bismuth monophosphide (P6_3mc) by r2SCAN meta-GGA -> volume 31.6 Å³ per atom